With transition-state theory on PBEsol with r2SCAN+rVV10's prefactor, we obtain for a single Cu adatom at an A step (with a square microfacet), with Ag in every second site of its edge, of Cu(111) (remark: the same calculation in r2SCAN+rVV10 missed its lab check on barriers; the added element's arrangement is assumed; only a scale, as the barrier is under 3 kT) a rate per path of hopping on the terrace (25 °C) of 1.6e+11 s⁻¹, a rate per path of hopping on the terrace (100 °C) of 2.6e+11 s⁻¹, a rate per path of hopping on the terrace (250 °C) of 4.6e+11 s⁻¹ and a rate per path of hopping on the terrace (400 °C) of 6.4e+11 s⁻¹.
With ωB97M-V//ωB97X-D3(BJ), we obtain for the gas-phase dissociative ionization e⁻ + Hacac → CH3C(O)CHC(CH2)OH⁺ (rearranged) + H + 2 e⁻ (parent molecule: acetylacetone (enol)) a thermochemical threshold energy at 0 K of 12.27 eV.
Calculations on an O atom (bonded to 2 In and 1 Ga; 3.97 Å from the defect) at interstitial H (charge -1; as H on metal; nearest metals Zn at 1.7 Å, In at 1.8 Å, Zn at 2.8 Å, In at 2.8 Å and Ga at 2.9 Å) in amorphous InGaZnO4 with r²SCAN (remark: not checked against measurements; a learned potential made the glass; usually not the lowest form at this charge; without the cell's charged background, about 0.2 eV higher per unit of positive charge; with the core hole its sign may differ) yield an initial-state O 1s binding-energy shift (relative to its element's mean in the defect-free film) of -0.18 eV and an initial-state O 1s binding-energy shift (relative to the same atom without the defect) of -0.08 eV.
Calculations on a free-standing 1.84 nm thick (110) film of tetragonal Al2Cu in #140 (17-layer slab, Al-terminated on both sides, outermost Al–Al interlayer spacing 1.35 Å before relaxation, ordered F adlayer on the top surface at 4.9 atoms/nm², transport along [001] at 300 K, projected onto atomic spheres) with r²SCAN yield a share of the ballistic conductance (layer 12 from the top, Al) of 2.9 %, a share of the ballistic conductance (layer 13 from the top, Al) of 5.7 %, a share of the ballistic conductance (layer 14 from the top, Al) of 2.5 %, a share of the ballistic conductance (layer 15 from the top, Cu) of 14.2 %, a share of the ballistic conductance (layer 16 from the top, Al) of 2.4 % and a share of the ballistic conductance (layer 17 from the top, Al) of 5.9 %.
Calculations on the reaction Ru(cymene)(chd)* + O* → Ru(cyclo[CH2CHCHCHCHCH])(cymene)* + OH* on Ru(10-15) (chd: 1,3-cyclohexadiene, cymene: p-cymene) with rev-vdW-DF2 (remark: this method missed its lab check; the barrier may be far too high, as the path may not begin at the reactant's lowest pose) yield an activation barrier from the separately adsorbed reactants of 1.33 eV.
Calculations on the gas-phase reaction VCl3(NCO) → VCl3 + NCO with ωB97M-V//PBE0-D3(BJ) (remark: not checked against measurements; unsure, as CCSD(T) disagrees) yield a bond dissociation enthalpy at 298 K of 285.9 kJ/mol, a Gibbs energy of reaction at 298 K and 1 bar of 239 kJ/mol, a Gibbs energy of reaction at 500 K and 1 bar of 205 kJ/mol and a Gibbs energy of reaction at 700 K and 1 bar of 172 kJ/mol.
With r²SCAN, we obtain for an O atom (bonded to 4 Zn; 3.16 Å from the defect) at interstitial H (charge +1; as a hydroxyl; nearest metals Zn at 2.3 Å, Zn at 2.4 Å, Zn at 2.5 Å, Zn at 2.7 Å and Zn at 2.7 Å) in amorphous Ga-Zn-O with Ga:Zn = 1:5 (remark: not checked against measurements; a learned potential made the glass; includes a lasting rearrangement of the glass; without the cell's charged background, about 0.2 eV higher per unit of positive charge; with the core hole its sign may differ) an initial-state O 1s binding-energy shift (relative to its element's mean in the defect-free film) of -0.34 eV and an initial-state O 1s binding-energy shift (relative to the same atom without the defect) of -0.19 eV.
With r2SCAN (VASP), we obtain for Os on Al's site at the intrinsic stacking fault on (111) in cubic Al in #225 (remark: not checked against measurements; the reference site may not be converged) a segregation energy (on the site nearest the fault plane, negative if bound) of 0.086 eV and a segregation energy (on the lowest site near the fault, negative if bound) of -0.088 eV.
Calculations on the dissociation of C2H8O7P2 into H⁺ and C2H7O7P2⁻ in aqueous solution (ligand, in any protonation state: 1-hydroxyethane-1,1-diphosphonate) with ωB97M-V/SMD//B3LYP-D4 with 12 explicit outer waters plus a DLPNO-CCSD(T) correction found without them (remark: the method's mean absolute error on like measurements is 1.0 log units) yield a pKa at 25 °C of 2.4.
Calculations on a bilayer of α-In2Se3 (fourfold side up) on α-In2Se3 (fourfold side down) in AbBcA CaBbC stacking (sites labeled bottom to top, uppercase for anions and lowercase for cations) with optB86b-vdW (remark: not checked against measurements; sensitive to the choice of valence shells) yield an energy relative to AbBcA BcAaB stacking of 18.77 meV per unit cell and an interlayer spacing between the facing atomic planes of 3.007 Å.
With PBE0-D3(BJ), we obtain for the gas-phase reaction Ni(CO)4 → Ni(CO)3 + CO a Ni-C distance to the leaving ligand in the reactant of 1.805 Å, a total Wiberg-Mayer bond order to the leaving ligand of 0.59, a relaxed force constant of the bond that breaks of 223 N/m, a Bader charge on the leaving ligand in the reactant of -0.12 e and an electronic dissociation energy to unrelaxed fragments of 164 kJ/mol.
With HSE06-D3(BJ)//r2SCAN+rVV10 with a ωB97M-V cluster correction, we obtain for the etch step (*O)SiF3 + HF(g) + H2O(g) → *OH + H2O(g) + SiF4(g) (HF breaking the last Si-O back bond, with H2O as the proton's relay; once the site has reacted with 1 HF) on F-covered SiO2(0001) (α-quartz, 9.7 F/nm²) (cell area 1.44 nm²) (remark: r2SCAN+rVV10 missed its lab check on barriers; a higher saddle may lie on the way; the saddle covers only a later part of the step; the saddle covers only part of the step) a reverse barrier (from the adsorbed products) of 1.39 eV.
Calculations on the reaction C3H7Cl2OSi* + H2 → C3H8Cl2OSi + H* at a full inhibitor layer of trichloro(propyl)silane (bound by Si(nPr)Cl3 + H* → SiC3H7Cl2* + HCl; 2.7 per nm²) on a-Al2O3 slab with 7.2 surface OH per nm² (at a gas pressure of 10 Pa, in a 1.11 nm² simulation cell) with transition-state theory on optB88-vdW//r2SCAN+rVV10 (remark: r2SCAN+rVV10 missed its lab check on layers' densities and losses; one patch of a glass that a learned potential made; the slab has a lower form; with estimated vibrations) yield a log10 of the rate constant of the reaction from the adsorbed state in s⁻¹ (250 °C) of -12.0.
Calculations on an In vacancy defect adjacent to Zn at the In position in bixbyite In2O3 (charge -1, spin 1/2, on the In site with 6 O at a mean 2.18 Å and the In site with 6 O at a mean 2.19 Å, about C1 symmetry, nucleus: In with 6 O at 2.14 to 2.35 Å, 3.21 Å from the atom with the most spin) with r2SCAN on HSE06 geometries yield a quadrupole coupling eQVzz/h of ¹¹⁵In of 166 MHz and a net spin on the atom (in its Voronoi cell) of -0.002 electrons.
Calculations on beta-N4Si3 (N(6h) site) with HSE06 yield a distance from N to Si (the 3 nearest Si) of 1.73 Å and a stretching force constant between N and Si (the 3 nearest Si) of 15.9 eV/Å².
With r2SCAN+rVV10, we obtain for CHF3 on the bare p(2×2)-reconstructed Ge(100) surface with buckled dimers (not dissociated, surface concentration 0.78E14 cm-2) a shortest nonbonded distance from adsorbate F to surface Ge of 3.07 Å, a largest change in C-F bond length on adsorption of 0.009 Å and a largest change in C-H bond length on adsorption of -0.001 Å.
With LAK on r2SCAN geometries, we obtain for a Zn atom (bonded to 4 O at 1.92 to 2.05 Å) in amorphous In-Ga-Zn oxide (In:Ga:Zn = 1:2:1) (defect-free, quenched sample 4) (remark: such values missed their lab check; a learned potential made the glass) a quadrupole coupling C_Q of ⁶⁷Zn of -20.7 MHz.
With HSE06, we obtain for Cl on O's site in amorphous In-Zn oxide (In:Zn = 1:1) (mean over sites, Fermi level at the conduction band minimum, against ½Cl2 and ½O2) (remark: a learned potential made the glass; not checked against measurements; some sites trap no further electrons) a formation energy (charge +1) of 1.23 eV.
Calculations on the gas-phase dissociative electron attachment e⁻ + FeF(CO)3 → Fe(CO)3 + F⁻ with r2SCAN-D4//ωB97X-D3(BJ) (remark: not checked against measurements; a ground state's spin is unsure) yield a thermochemical threshold energy at 0 K of 0.90 eV.
With r²SCAN, we obtain for an O atom (bonded to 3 In; to 3 In and 1 Ga without the defect; 3.45 Å from the defect) at an O vacancy (charge 0; the missing O was bonded to 3 In and 1 Ga; nearest metals Ga at 1.8 Å, In at 2.0 Å, In at 2.4 Å, In at 2.5 Å and Ga at 3.5 Å) in amorphous InGaZnO_x (In/Ga/Zn molar ratio 2/1/2) (remark: such values missed their lab check; a learned potential made the glass) a quadrupole coupling C_Q of ¹⁷O of 3.95 MHz and a field-gradient asymmetry η of 0.49.
With r²SCAN, we obtain for the Σ39 (752)[-111] symmetric tilt grain boundary in diamond-cubic Si (remark: not checked against measurements) a work of separation of 2.72 J/m².
With r²SCAN, we obtain for an O interstitial in cubic AlNi3 in #221 (P_O2 = 1 bar, solid solution only, compounds not considered) (remark: not checked against measurements; run without spin, though r2SCAN would give the crystal moments) a log10 of the solubility in O atoms per host atom (800 °C) of -2.9.
Calculations on a Ga atom (bonded to 4 O; 3.83 Å from the defect) at an O vacancy holding two H (charge 0; as two H on metals; the missing O was bonded to 2 In and 1 Zn; nearest metals In at 2.0 Å, Zn at 2.3 Å, In at 2.4 Å, Ga at 2.8 Å and Ga at 3.4 Å) in amorphous InGaZnO_x (In/Ga/Zn molar ratio 3/2/1) with LAK on r2SCAN geometries (remark: such values missed their lab check; a learned potential made the glass) yield a quadrupole coupling C_Q of ⁷¹Ga of 28.6 MHz.
With RPBE, we obtain for interstitial C (C_i) diffusion in body-centered cubic W (path: the lowest for long-range travel) a migration barrier of 1.50 eV.
With DLPNO-CCSD(T)/CBS//B3LYP-D4 plus ωB97M-V/SMD solvation, we obtain for the aqueous cleavage of the Si-O bond of Si(SiH3)3-OH (a cluster model of silicon) by HF (3 further explicit waters, etchant at 1 mol/L, associative path) (remark: this method missed its lab check) a Gibbs energy of the reactant complex relative to the separated reactants (25 °C) of 22.3 kJ/mol, a Gibbs energy of the first transition state relative to the separated reactants (Si-F forms and 2 H transfers, 25 °C) of 85.8 kJ/mol, a Gibbs energy of the intermediate relative to the separated reactants (adduct, 25 °C) of 82.7 kJ/mol and a Gibbs energy of the product complex relative to the separated reactants (25 °C) of 11.5 kJ/mol.
With scalar-relativistic PBE0, we obtain for a two-atom system of uncharged Ar and Nb in free space (vs. Ecm, classical scattering on the repulsive part of V(r), lowest state found) (remark: not checked against measurements) a momentum-transfer cross section (at 100 eV) of 4.17 Å², a momentum-transfer cross section (at 300 eV) of 2.48 Å², a momentum-transfer cross section (at 1000 eV) of 1.25 Å² and a momentum-transfer cross section (at 3000 eV) of 0.598 Å².
Calculations on the reaction H* + H* → H2(g) (recombinative desorption) at two top atoms that surface each other across a trough (Ga-H and As-H) on otherwise bare GaAs(110) (1.35 nm² supercell) with rev-vdW-DF2//r2SCAN+rVV10 (remark: r2SCAN+rVV10 missed its lab check on barriers) yield an activation barrier of 0.54 eV and a reverse barrier (from the adsorbed products) of 0.92 eV.
With LAK on r2SCAN geometries, we obtain for an O atom (bonded to 2 Ga and 1 Zn; 3.06 Å from the defect) at interstitial H (charge -1; as a hydroxyl; nearest metals Zn at 2.2 Å, In at 2.5 Å, In at 2.6 Å, Ga at 2.7 Å and Zn at 2.7 Å) in amorphous InGaZnO_x (In/Ga/Zn molar ratio 2/2/1) (remark: such values missed their lab check; a learned potential made the glass; metals trap two of the electrons, and in HSE06 such forms are almost never as stable as charge +1; includes a lasting rearrangement of the glass) a quadrupole coupling C_Q of ¹⁷O of 4.52 MHz.
With HSE06 on r2SCAN+rVV10 geometries, we obtain for HfO2, polar orthorhombic phase (Pca21) ((101) thin film, -2% epitaxial strain, lowest unconstrained path found for ferroelectric switching of 32 f.u.) (remark: not checked against measurements; the saddle is unconfirmed; its saddle is one of uniform reversal) a switching barrier of 16.2 meV per formula unit.
Calculations on a two-atom system of uncharged Sr and Lu in free space (lowest state found, head-on (180° c.m. scattering), c.m. energies) with scalar-relativistic CCSD(T) (remark: not checked against measurements) yield a distance of closest approach (at 10 eV) of 1.847 Å, a distance of closest approach (at 30 eV) of 1.516 Å, a distance of closest approach (at 100 eV) of 1.190 Å, a distance of closest approach (at 300 eV) of 0.932 Å and a distance of closest approach (at 1000 eV) of 0.687 Å.
Calculations on wurtzite AlN alloyed with Zn and Si at 8.33% and 8.33% of the cation sites, respectively ((0001) growth plane, -2% biaxial strain, disorder represented by a single quasi-random Al40Zn4Si4N48 supercell) with LDA (remark: not checked against measurements) yield a static permittivity perpendicular to c (at fixed strain) of 8.15 and a static permittivity along c (at fixed strain) of 9.56.
With RPBE//r2SCAN+rVV10, we obtain for the reaction 1/2 H2(g) → H(surface) on originally adsorbate-free diamond(100) with rows of non-buckled dimers in 2×1 order, with 2.0 H nm⁻² added by adsorption (1.01 nm² supercell) (remark: r2SCAN+rVV10 missed its lab check on metals; r2SCAN+rVV10's magnetism here may be an artefact) a mean reaction energy (from zero up to this coverage) of -1.88 eV.